DFT results

r²SCAN predicts that an In atom (bonded to 6 O; 3.89 Å from the defect) at interstitial H (charge +1; as a hydroxyl; nearest metals Zn at 2.5 Å, Zn at 2.5 Å, In at 2.8 Å, In at 2.8 Å and Ga at 2.9 Å) in amorphous InGaZnO4 of low density (5.24 g/cm³) (remark: not checked against measurements; a learned potential made the glass; includes a lasting rearrangement of the glass; without the cell's charged background, about 0.2 eV higher per unit of positive charge; with the core hole its sign may differ) has an In 1s binding energy shift without final-state effects, relative to the In average in the defect-free film of 0.06 eV and an initial-state In 1s core-level binding energy shift relative to the same atom in the defect-free structure of 0.03 eV.

r2SCAN+rVV10 gives an unsupported 6-cation-layer Hf<sub>0.5</sub>Zr<sub>0.5</sub>O<sub>2</sub> (001) slab cleaved from the antipolar Pbca phase (Miller indices referred to a 10.0 × 5.2 × 5.1 Å cell, alternating Hf and Zr planes, clean surface) (remark: this method missed its lab check) a bulk-referenced out-of-plane strain between cation planes 1 and 2 (labeled from the surface, two-face average) of -1.6 %, a bulk-referenced out-of-plane strain between cation planes 2 and 3 (labeled from the surface, two-face average) of 0.1 % and a bulk-referenced out-of-plane strain between cation planes 3 and 4 (labeled from the surface, two-face average) of -0.1 %.

HSE06+rVV10 on r2SCAN+rVV10 geometries gives Rh adatom on a free-standing 1T-HfS<sub>2</sub> monolayer with a nearest-neighbour S divacancy across the layer, one vacancy in the top and one in the bottom face (adatom binding site, substrate supercell of 46 atoms) (remark: the spin state depends on the k-mesh) an energy of the highest occupied state referenced to the atom-side vacuum level of -5.05 eV and a lowest unoccupied eigenvalue aligned to the electrostatic vacuum potential on the atom's side of -4.71 eV.

rev-vdW-DF2 gives BN/Ru(0001) (remark: this method missed its lab check) a reaction energy to form it from the gases BH<sub>3</sub>, NH<sub>3</sub> and H<sub>2</sub> of -1.20 eV.

HSE gives Cu_Sn in free-standing monolayer 1T-SnS<sub>2</sub> (remark: the same atoms are lower as another defect; such values missed their lab check) a (2+/+) double donor level above the valence band of 0.30 eV, a (2+/+) double donor level below the conduction band of 2.23 eV, a vacuum-referenced (+2/+1) charge transition level of -7.15 eV, a (+/0) donor level above the valence band of 0.93 eV, a (+/0) donor level below the conduction band of 1.59 eV and a vacuum-referenced (+1/0) charge transition level of -6.51 eV.

RPBE//rev-vdW-DF2 gives the elementary reaction *Al(acac)I2 → *Al(acac)I + *I over Al/Sc-terminated Al<sub>3</sub>Sc(111) (acac: acetylacetonate) (remark: this method puts whole depositions too far uphill) a Δ<sub>r</sub>E for separately adsorbed species of -0.15 eV.

CCSD(T)//PBE0-D3(BJ) predicts that the gas-phase reaction GaH2(NHMe) → GaH2 + NHMe (remark: not checked against measurements) has a bond dissociation enthalpy (BDE) at 298 K of 371.3 kJ/mol.

ωB97M-V/C-PCM//B3LYP-D4 predicts that the aqueous oxidation of the Si-C bond of Si(OH)3-CH3 (a cluster model of a low-k organosilicate) by peracetic acid (3 additional explicit water molecules, 1 M etchant, stepwise oxidation, alternative to the lowest pathway found) (remark: this method missed its lab check; a structure keeps a stray imaginary mode; probably too high, as this functional overestimates saddles with a long O-O bond) has an effective activation Gibbs energy at 25 °C (maximum rise above the lowest preceding minimum, reactants included) of 169.1 kJ/mol.

PBE0-D3(BJ)/SMD//B3LYP-D4 predicts that the aqueous cleavage of the Al-O bond of Al(OH)2(H2O)-OSi(OH)3 (a cluster model of a silicate of Al) by oxalic acid (3 additional explicit waters, etchant concentration 1 mol/L, via initial coordination of the entering group to the metal) (remark: this method missed its lab check; the change with temperature is unreliable; the metal has fewer neighbors than in many solids, so may react far more easily than its film; the metal may hold too few waters; ωB97M-V's barriers on metals are below measured ones; forms with a further bridge, which can be much lower, were left out) has a log10 of the Eyring rate constant per bond (s⁻¹) at 80 °C and 1 M etchant of 4.8.

r²SCAN gives an In atom (bonded to 6 O; 3.90 Å from the defect) at interstitial H (charge -1; as a hydroxyl; nearest metals Ga at 2.4 Å, In at 2.4 Å, Ga at 2.4 Å, In at 2.7 Å and Ga at 2.7 Å) in amorphous oxide of In and Ga in the atomic ratio 2:1 (remark: not checked against measurements; a learned potential made the glass; the structure isn't a minimum in HSE06; metals trap two of the electrons, and in HSE06 such forms are almost never as stable as charge +1; without the cell's charged background, about 0.2 eV higher per unit of positive charge; with the core hole its sign may differ) an In 1s binding energy shift without final-state effects, relative to the In average in the defect-free film of -0.15 eV and an initial-state In 1s core-level binding energy shift relative to the same atom in the defect-free structure of 0.11 eV.

rev-vdW-DF2 gives the reaction CH2CH(O)CHC* → CHCH(O)CHC* + H* on Ir(111) a breaking C-H bond distance at the TS of 1.56 Å, an abs(ν<sub>imag</sub>) at the TS, rigid slab of 799 cm-1, a net QTAIM charge on the adsorbate in the transition state of -0.83 e and a zero-point vibrational energy correction to the forward reaction barrier of -0.14 eV.

r2SCAN on r2SCAN+rVV10 geometries gives a C atom (in C5H6F3O2; bonded to 3 F and C) of reacted trifluoroacetylacetone (enol) (turned into C5H6F3O2 (with H from the slab, on Si)) on (2×1)-reconstructed Si(100) surface with each dimer atom capped by one H (areal coverage of 0.85 per square nanometer) (remark: other products may be lower) a Bader effective charge of carbon in the ground state of 1.82 e, a final-state partial charge on C from Bader analysis, including the charge of the core hole of 0.89 e and a change in adsorbate Bader electron population from the ground state to the core-hole state (overestimates electron transfer) of 0.11.

LAK + Boltzmann transport with a constant mean free path predicts that LaIr3 (R-3m) (r2SCAN structure) (remark: the same calculation in r2SCAN missed its lab check) has an apparent carrier concentration from the magnitude of the mean Hall coefficient at 295 K of 3.35 ×10²² cm⁻³ and a 295 K Hall mobility per nm of MFP of 1.07 cm²/(V s).

binary-encounter-Bethe (BEB) theory on Hartree-Fock orbitals with an ωB97M-V threshold predicts that gaseous B(NMe2) (name: (dimethylamido)boron) (remark: not checked against measurements) has a total electron ionization cross section at 70 eV of 9.38 Å², a total electron ionization cross section at 100 eV of 9.11 Å², a total electron ionization cross section at 200 eV of 7.20 Å², a total electron ionization cross section at 500 eV of 4.21 Å² and a total electron ionization cross section at 1000 eV of 2.55 Å².

r2SCAN+rVV10//rev-vdW-DF2 predicts that an adlayer of AlCl on Al/Co-terminated CoAl(110) (0.91 nm² cell) (remark: not checked against measurements; lies above a mixture of thinner and denser layers in rev-vdW-DF2; the slab's lower magnetic state isn't used) has an E<sub>ads</sub> per adsorbate at 2.2 nm⁻² (average, negative = bound) of -3.55 eV, an E<sub>ads</sub> per adsorbate at 3.3 nm⁻² (average, negative = bound) of -3.55 eV, an E<sub>ads</sub> per adsorbate at 4.4 nm⁻² (average, negative = bound) of -3.63 eV and an E<sub>ads</sub> per adsorbate at 5.5 nm⁻² (average, negative = bound) of -3.64 eV.

r2SCAN+rVV10 gives a surface Rh atom (bonded to 9 Rh, and to O of the adsorbate; level with the adsorbate-free surface's top heavy atom) beside intact adsorbed RuO4 on clean Rh(111) surface (areal coverage of 1.01 per square nanometer) (remark: partly dissociated, with a bond stretched by over 18%; at best metastable, as a reacted form is lower) a Rh-Rh bond length (min) of 2.62 Å, a longest Rh-Rh bond distance of 2.73 Å and a substrate–adsorbate bond distance d(Rh–O) of 2.35 Å.

r²SCAN gives O in an interstitial position (O<sub>i</sub>) in 4H-carborundum (P6<sub>3</sub>mc, hexagonal) (lowest formation energy configuration for each q) (remark: not checked against measurements) a (0/2−) transition level above the valence band of 2.01 eV, a pressure dependence of the (0/-2) level above E<sub>V</sub>, d(E<sub>T</sub> − E<sub>V</sub>)/dP of 1 meV/GPa and a ∂(E<sub>CBM</sub> − ε(0/-2))/∂P of 2 meV/GPa.

HSE gives near-interfacial V_O defect with one F atom added, a-Al<sub>2</sub>O<sub>3</sub> on a-InGaZnO<sub>4</sub> (d<sub>int</sub> = 6.4 Å (in a-InGaZnO<sub>4</sub>, from interface #1)) (remark: one site in one model; the defect moves or rebonds away from this site; a lower structure may be missing; not checked against measurements) a reaction energy for defect passivation using F<sub>2</sub> molecules as source or sink of atoms, Fermi level at the middle of the amorphous InGaZnO<sub>4</sub> band gap (exothermic negative) of -2.02 eV and a ΔE of the reaction defect + HF → passivated defect + 1/2 H<sub>2</sub> at E<sub>F</sub> = midgap of amorphous InGaZnO<sub>4</sub> (ΔE < 0 exothermic) of 0.88 eV.

optB88-vdW//r2SCAN+rVV10 gives the reaction O-H* + MoOF4 → O-MoOF3* + HF at a full inhibitor layer of (dimethylamino)trimethylsilane (bound by SiMe3(NMe2) + H* → SiC3H9* + C2H7N; 2.7 per nm²), less one molecule per cell, on amorphous Al<sub>2</sub>O<sub>3</sub> surface bearing 7.2 OH groups per nm² (in-plane cell area 1.11 nm²) (remark: not checked against measurements; one patch of a glass that a learned potential made; the slab has a lower form) an E<sub>TS</sub> relative to the separated reactants of -0.76 eV, an E<sub>a</sub> from the adsorbed state of 0.70 eV, an inhibitor-induced shift in transition-state energy (inhibited minus uninhibited surface, each at its best site) of 0.45 eV, an adsorbed-product state energy with respect to the isolated reactants of -2.04 eV and a reaction energy to the fully separated products, referenced to the separated reactants of -1.02 eV.

scalar-relativistic Hartree-Fock gives the Zr + Os system (two neutral atoms in free space) (lowest-energy state found, zero impact parameter, as a function of c.m. collision energy) (remark: not checked against measurements) a turning-point distance for a collision energy of 300 eV of 0.945 Å, a turning-point distance for a collision energy of 1000 eV of 0.712 Å and a turning-point distance for a collision energy of 3000 eV of 0.522 Å.

HSE gives freestanding monolayer 2H-WS<sub>2</sub> under 4% biaxial tension with one W vacancy a lowest-energy charge state for a mid-gap Fermi level of 0.00 e, an upper limit of the stable charge-state range of 0.00 e and a smallest stable q (signed) of -1 e.

r²SCAN gives an O atom (bonded to 3 In at 2.06 to 2.26 Å) in amorphous In-Zn oxide (In:Zn = 5:1) (defect-free, quenched sample 1) (remark: such values missed their lab check; a learned potential made the glass) a ¹⁷O C_Q of 3.45 MHz and an asymmetry η<sub>Q</sub> of the quadrupole coupling tensor of 0.39.

TASK on r2SCAN+rVV10 geometries gives WS<sub>2</sub> (2H polytype, P63/mmc) containing 5.7×10²⁰ P atoms per cm³ on 1.56% of its S lattice sites (layered bulk, neutral dopants in a periodic supercell, undoped r2SCAN+rVV10 lattice parameters, without SOC) (remark: not checked against measurements) an E<sub>VBM</sub> − E<sub>F</sub> of the pure host at equal hole concentration with a homogeneous compensating background charge of 0.371 eV.

HSE gives an O vacancy holding one H (charge 0; as H on metal; the missing O was bonded to 2 Ga and 2 Zn; nearest metals Zn at 1.8 Å, Ga at 1.9 Å, Zn at 2.2 Å, Ga at 2.3 Å and Ga at 3.2 Å) in amorphous oxide of Ga and Zn in the atomic ratio 5:1 (remark: not checked against measurements; a learned potential made the glass) an excess energy over the mean of the next higher and next lower charge states (positive means never the ground state) of 1.39 eV.

r²SCAN predicts that α-In<sub>2</sub>Se<sub>3</sub>-like monolayer In<sub>2</sub>S<sub>3</sub> (biaxial strain ε = -1%, uniform polarization switching, fixed cell) (remark: not checked against measurements; rough) has a barrier out of a deeper well on the path of 40 meV per 5-atom cell.

transition-state theory on optB88-vdW//r2SCAN+rVV10 gives HfCl4 adsorbed on Si-H/NH-terminated β-Si<sub>3</sub>N<sub>4</sub>(0001) (6.0 and 6.0 nm⁻², respectively) (A = 1.50 nm², P = 10 Pa) (remark: not checked against measurements) a lg θ<sub>eq</sub> for molecular adsorption at 250 °C, with no reactions considered of -6.1.

HSE06 on r2SCAN geometries gives an O atom (bonded to 1 In, 2 Ga and 1 Zn; 3.21 Å from the defect) at interstitial H (charge -1; as H on metal; nearest metals Zn at 1.6 Å, Ga at 1.8 Å, Ga at 2.7 Å, Ga at 3.4 Å and Ga at 3.4 Å) in amorphous oxide with a metal composition of In:Ga:Zn = 1:4:1 (remark: such values missed their lab check; a learned potential made the glass; usually not the lowest form at this charge) a ¹⁷O C_Q of 3.11 MHz.

ωB97M-V//ωB97X-D3(BJ) predicts that the gas-phase dissociation SiF3(OPh) → SiF2(OPh) + F (remark: not checked against measurements) has an energy required to break the bond at T = 0 K of 7.04 eV.

HSE06 (relaxed in HSE06) gives chlorine substituting for oxygen in amorphous indium gallium zinc oxide (In:Ga:Zn = 1:1:4) (oxygen site, nearest neighbors in the defect-free cell: Ga 1.84 Å, Zn 1.99 Å, In 2.18 Å, Zn 2.25 Å) (remark: a learned potential made the glass; not checked against measurements; one site in one model) a (+/−) transition level below the conduction band of -0.38 eV.

HSE06 on r2SCAN+rVV10 geometries gives a slab model of the orthorhombic Pca21 HfO<sub>2</sub> (011) surface (free-standing, 8 cation layers) (slab at +3% equibiaxial strain, polar axis along [001], coverage of 1 OH⁻ (positive face) and 1 H⁺ (negative face) per 39 Å²) (remark: not checked against measurements; sensitive to the arrangement of H) a vacuum level difference between the polar faces (positive minus negative) of 1.99 eV.

ωB97M-V//r2SCAN+rVV10 predicts that the etch step (*Ge)3GeCl + HCl(g) → (*Ge)2GeCl2 + *GeH (HCl breaking the Ge-Ge back bond) on Cl-terminated Ge(111) with one Cl per top-layer Ge atom (1.25 nm² slab cell) (remark: r2SCAN+rVV10 missed its lab check on barriers) has an intrinsic activation energy (relative to the adsorbed reactant) of 2.83 eV, a transition state energy with respect to the separated reactants of 2.69 eV, a transition-state energy relative to the final state, E<sub>TS</sub> − E<sub>FS</sub> of 1.59 eV and an overall energy barrier (largest energy rise from any state to any later state) of 2.83 eV.

r²SCAN gives a Zn atom (bonded to 4 O; 3.22 Å from the defect) at an O vacancy holding one H (charge +1; as H on metal; the missing O was bonded to 2 In and 2 Zn; nearest metals In at 1.9 Å, Zn at 2.5 Å, In at 2.6 Å, Zn at 3.0 Å and Zn at 3.4 Å) in amorphous oxide with a metal composition of In:Ga:Zn = 1:1:2 (remark: such values missed their lab check; a learned potential made the glass) a C_Q(⁶⁷Zn) of 27.8 MHz and an asymmetry η<sub>Q</sub> of the quadrupole coupling tensor of 0.37.